CuAu-type In0.5Ga0.5As, chromium interstitial (Cr(i)), an ordered alloy, in the lowest form on its migration path; r²SCAN (remark: a rival form or path lies close; not checked against measurements); minimum eigenvalue of the elastic dipole tensor P(q = +1), electron chemical potential at the VBM (positive for a defect that expands the host): 4.8 eV; intermediate principal value of the elastic dipole tensor (positive = expansive) for charge state +1, Fermi level at the VBM: 6.4 eV; P_1 in the +1 charge state for E_F = E_v (elastic dipole principal values ordered P_1 ≥ P_2 ≥ P_3, positive for dilatation of the crystal): 6.4 eV
reaction Ru(C6H6)(chd)(g) + 6 N2H4(g) → Ru(s) + 12 HCN(g) + 13 H2(g), chd: 1,3-cyclohexadiene; optB88-vdW//rev-vdW-DF2 (remark: this method missed its lab check, putting depositions too far uphill); reaction energy (electronic): 12.13 eV; Gibbs free energy change at 200 °C for gaseous reactants and products each at 1 bar: -3.77 eV; Gibbs free energy change at 300 °C for gaseous reactants and products each at 1 bar: -6.32 eV; Gibbs free energy change at 400 °C for gaseous reactants and products each at 1 bar: -8.92 eV
wurtzite ZnO, (0001) film at -3% biaxial strain; r²SCAN+rVV10 (remark: not checked against measurements); ε_⊥(0) relative to c at fixed strain: 8.40; clamped static relative permittivity along the c axis: 8.94
VOCl3 + Si2H6 → VH(O)Cl2 + SiH3SiH2Cl (gas-phase ligand exchange); transition-state theory with Eckart tunneling on ωB97M-V//ωB97X-D3(BJ) (remark: not checked against measurements); log10(k_∞/cm³ molecule⁻¹ s⁻¹) at 100 °C: -28.2; log10(k_∞/cm³ molecule⁻¹ s⁻¹) at 200 °C: -25.3; log10(k_∞/cm³ molecule⁻¹ s⁻¹) at 300 °C: -23.3; log10(k_∞/cm³ molecule⁻¹ s⁻¹) at 400 °C: -22.0
cobalt (Co) (Fm-3m), oxygen interstitial (O(i)), ferromagnetic, most stable site, O next to 6 Co, O taken from O2 gas; r²SCAN on rescaled RPBE geometries (remark: the same calculation in RPBE missed its lab check on heats of solution; this functional tends to overestimate metals' moments); energy of solution ΔE_sol (ZPE not included): -0.29 eV; E_sol incl. RPBE ZPE: -0.27 eV
an adlayer of TiCp on N/Ti-terminated TiN(100), 1.34 nm² cell; RPBE//rev-vdW-DF2 (remark: not checked against measurements; lies above a mixture of thinner and denser layers in rev-vdW-DF2); adsorbate formation energy averaged over the layer, 1.5 nm⁻², with chemical potentials set by Ti(s), CH4(g) and H2(g): 6.10 eV
F on O's site in amorphous In-Ga-Zn oxide (In:Ga:Zn = 2:1:2), at an O site originally bonded to Zn at 1.88 Å, Ga at 2.07 Å, In at 2.16 Å, In at 2.34 Å; HSE06 (relaxed in HSE06) (remark: a learned potential made the glass; not checked against measurements; one site in one model); (+1/−1) level's depth below the conduction band minimum: -0.53 eV
the aqueous cleavage of the Si-N bond of Si(OSiH3)2(OH)-NHSiH3 (a cluster model of silicon oxynitride) by F⁻, 3 further explicit waters, etchant at 1 mol/L, associative path; LC-ωPBE-D3(BJ)/SMD//B3LYP-D4 (remark: this method missed its lab check; in ωB97M-V/SMD it lies below a neighboring minimum, so is no barrier from that side); Gibbs free energy change at 25 °C on going from the separated reactants to transition state 4 (breaking of the Si-N bond): 45.8 kJ/mol
aqueous cleavage of the Ge-Ge bond of GeH3-GeH3 (a cluster model of germanium) by HF2⁻, 3 further explicit waters, etchant at 1 mol/L, direct path with no adduct; ωB97M-V/SMD//B3LYP-D4 (remark: this method missed its lab check; no saddle was found, so a constrained structure stands in for it); G(TS1) − G(separated reactants) for Ge-F formation and Ge-Ge cleavage at 25 °C: 145.1 kJ/mol
cubic (zinc blende) AlN with 8.33% cation substitution by Zn and 8.33% anion substitution by O, stress-free, one quasi-random Al44Zn4N44O4 cell; PBEsol (remark: not checked against measurements); cell length a: 4.388 Å
Ag in place of one Cu atom 2.1 Å below the Cu(111) surface; RPBE on rescaled rev-vdW-DF2 geometries (remark: the same calculation in rev-vdW-DF2 missed its lab check on pure metals); substitutional energy of Ag at the Cu site (μ_Ag and μ_Cu from the pure solids): 0.45 eV; segregation energy relative to the equivalent site 4.1 Å below the surface (negative if this site is favored): 0.00 eV
I_Se defect in a free-standing InSe monolayer; r²SCAN+rVV10 (remark: a shallow level, mostly set by the cell's size; depends on the cell's size; such values missed their lab check); (+1/0) level relative to the valence band maximum: 1.71 eV; (+1/0) level's depth below the conduction band minimum: 0.36 eV; ε(+1/0) − E_vac: -4.56 eV
elementary step HCO* → CO* + H* at the Co/Si-terminated (110) surface of CoSi2; optB88-vdW//rev-vdW-DF2 (remark: the same calculation in rev-vdW-DF2 missed its lab check; the saddle is mainly another motion than the bond's breaking); transition-state energy relative to the adsorbed reactant: 0.79 eV
dissociation of adsorbed SiF4 into adsorbed SiF3 and an adsorbed F atom on Ni-terminated δ-Ni2Si(100) (axes b < a < c); optB88-vdW//rev-vdW-DF2 (remark: the same calculation in rev-vdW-DF2 missed its lab check); transition-state energy relative to the adsorbed reactant: 0.93 eV; apparent activation energy relative to the gas-phase reactant: 0.59 eV
Rh2Si (Pnma), (101) surface, outer planes as cut: Rh/Rh/Si/Rh at depths of 0.0/0.2/0.5/0.8 Å, axes: 5.5 × 3.9 × 7.4 Å; r²SCAN+rVV10//rev-vdW-DF2 (remark: not checked against measurements); workfunction: 4.75 eV
amorphous Ga2O3, O vacancy (charge +1; the missing O was bonded to 3 Ga; nearest metals Ga at 1.9 Å, Ga at 2.2 Å, Ga at 2.3 Å, Ga at 3.3 Å and Ga at 3.4 Å); r²SCAN (remark: not checked against measurements; a learned potential made the glass; this form is never the stable one in HSE06); root-mean-square width of the entire electron spin resonance spectrum arising from indium, gallium and hydrogen hyperfine interactions: 123.9 mT; rms width of the whole ESR spectrum from In, Ga and H hyperfine coupling with the dominant nucleus omitted: 2.8 mT; participation ratio (PR) of the spin density as a fraction of a roughly 180-atom cell: 0.020
gaseous MoSCl3, name: trichlorosulfidomolybdenum; ωB97X-D3(BJ); Mo partial atomic charge (Hirshfeld): 0.59 e; S partial atomic charge (Hirshfeld): -0.13 e; lowest Hirshfeld partial charge on any Cl atom: -0.16 e; maximum Hirshfeld atomic charge q_max(Cl): -0.14 e; Hirshfeld spin population on the Mo atom: 0.79; Hirshfeld spin population on the S atom: -0.01
amorphous Al2O3 with 7.2 OH/nm², reaction O-H* + Hf(NO3)4 → O-Hf(NO3)3* + HNO3, 1.11 nm² cell, gas at 10 Pa; transition-state theory on rev-vdW-DF2//r²SCAN+rVV10 (remark: this method missed its lab check on sticking probabilities; includes a surface proton's move; one patch of a glass that a learned potential made; other bonds change too; the slab has a lower form); Arrhenius activation energy at 250 °C, relative to the adsorbed state: 0.97 eV; log10 k_fwd (k_fwd in s⁻¹, adsorbed reactant) at 250 °C: 3.6
amorphous TiO2 with 4.1 OH per nm², MoO2Cl2 adsorbed on a full inhibitor layer of butylphosphonic acid (bound by BuPO3H2 + OH* → PC4H10O3* + H2O; 3.4 per nm²), less one molecule per cell,, 1.46 nm² cell; rev-vdW-DF2//r²SCAN+rVV10 (remark: not checked against measurements; one patch of a glass that a learned potential made; the reference layer relaxed to a lower form); E_ads of the molecule (negative = bound): -0.77 eV
clean MgO(100) slab, Si atom (in H9NSi3; bonded to 4 H and N, and to O of the surface) of reacted trisilylamine (rearranged), coverage 0.71 per nm²; HSE06 ΔSCF on r²SCAN+rVV10 geometries (remark: its lab check passed, but had no case like this; other products may be lower); Si 2p3/2 BE (vs. E_vac of the adsorbate-free surface, one-point calibration to experiment): 104.53 eV
HF on amorphous SiO2 (4.1 F per nm²), coverage 0.69 per nm², intact; CCSD(T)-corrected RPA+rSE//r²SCAN+rVV10 (remark: not checked against measurements; one small patch, and a learned potential made the glass; the surface is metastable, as it has a lower form); E_ads (negative for stable adsorption): -0.29 eV
N on O's site in amorphous In-Zn oxide (In:Zn = 2:1), mean over 3 sites with 3 In + 1 Zn around the replaced O; HSE06 (remark: a learned potential made the glass; not checked against measurements, and a related check on crystals missed; the sites that gave a value needn't be typical); reaction energy for filling the oxygen vacancy with ½N2 (charge state 0 → -1, Fermi level at the CBM, negative if favorable): 0.88 eV
IGZO (InGaZnO4) (P2/m), oxygen divacancy (V(O)–V(O)), with its cations ordered, on the O site with 3 In + 1 Zn neighbours at a mean 2.12 Å and the O site with 3 In + 1 Zn neighbours at a mean 2.12 Å, net spin 1 μB at charge +1 and 0 μB at charge 0, in a metastable form at charge 0; HISS (remark: one charge is never the lowest (negative U); such barriers missed their lab check, and real ones can be far lower); electron capture barrier E_b (classical, CCD, initial charge state q = +1): 0.15 eV; nonradiative electron capture barrier in the Marcus approximation, charge state +1 before capture: 0.14 eV; classical barrier for hole capture at charge state 0 (configuration-coordinate diagram): 1.86 eV; activation barrier for capture of a hole at charge 0, Marcus model: 1.62 eV
m-hafnium oxide, yttrium–vacancy complex (Y(Hf)–V(O)), charge 0, spin 1/2, on the O site with 3 Hf at a mean 2.08 Å, about C1 symmetry, nucleus: Hf with 6 O at 2.04 to 2.23 Å, 3.45 Å from the atom with the most spin; r²SCAN on HSE06 geometries (remark: hardly checked against measurements for such a metal; the orbital term is left out, and may be large; the isotropic part lacks core polarization); ¹⁷⁷Hf isotropic hyperfine parameter a_iso: 81.8 MHz; ¹⁷⁷Hf anisotropic hyperfine parameter b (A∥ = a + 2b): 9.74 MHz